r²SCAN run on LiBi3O4At2 (C2), N substituting for O, 1 in 12 finished: a = 5.605 angstrom, unit cell dimension b = 14.30 angstrom, lattice parameter c = 5.600 angstrom, average of the 4 shortest interatomic distances from the doping site = 2.171 angstrom, change in average atomic volume = 2.614 %